| Compound | Space group | Case | Method | Remark | Surface energy [J/m2] |
|---|---|---|---|---|---|
| PtPdZn4 | C2/m | (100) surface, 12.2 Å film | PET-OMat-S (machine-learned potential) | - | 0.8 |
| α-N₂SZr₂ | - | (112̄0) facet, 3.6 Å thick layer | TPSS | doubtful: it includes the strain energy of another functional's geometry | 1.5 |
| monoclinic Mg₄NiO₅ | C2/m, no. 12 | (100) facet, 4.3 Å thick layer | vdW-DF2 | doubtful: it includes the strain energy of another functional's geometry | 3.1 |
| monoclinic AsBa₂HgSb | P2₁/m, no. 11 | (010) facet, 9.4 Å thick layer | r2SCAN+SOC | doubtful: it includes the strain energy of another functional's geometry | 0.6 |
| orthorhombic CoNi | Pnma, no. 62 | (010) facet, 7.9 Å thick layer | PET-OMat-S (machine-learned potential) | - | 2.1 |
| hexagonal AuLaSi | P6̄m2, no. 187 | (112̄0) facet, 6.5 Å thick layer | MS1 | doubtful: it includes the strain energy of another functional's geometry | 1.2 |
| La3Pt2Cu4 | C2/m | (001) surface, 8.0 Å film | BEEF-vdW | - | 0.9 |
| Hf2MnRh | Fm-3m | (110) surface, 6.7 Å film | PBEsol | - | 2.3 |
| orthorhombic GaIn₂P₂Sb | Imm2, no. 44 | (010) facet, 6.3 Å thick layer | PET-OMat-S (machine-learned potential) | - | 0.6 |
| Ca3Al2Ge4 | C2/m | (110) surface, 7.7 Å film | PBEsol | - | 0.9 |
| tetragonal BiYZr | P4/nmm, no. 129 | (100) facet, 10.8 Å thick layer | N12 | doubtful: it includes the strain energy of another functional's geometry | 1.4 |
| orthorhombic SeTi | Pnma, no. 62 | (110) facet, 9.0 Å thick layer | LDA | doubtful: it includes the strain energy of another functional's geometry | 1.7 |
| monoclinic F₈Zn₂Zr | C2/m, no. 12 | (110) facet, 11.2 Å thick layer | HSE06 | - | 0.7 |
| orthorhombic Ge₃Pt₂W | Pmc2₁, no. 26 | (010) facet, 9.3 Å thick layer | LDA | doubtful: it includes the strain energy of another functional's geometry | 2.5 |
| orthorhombic CoNiSi | Pnma, no. 62 | (110) facet, 8.8 Å thick layer | r2SCAN | - | 2.1 |
| MgHfAs2 | R-3m | (11-20) surface, 9.5 Å film | LDA | doubtful: it includes the strain energy of another functional's geometry | 1.3 |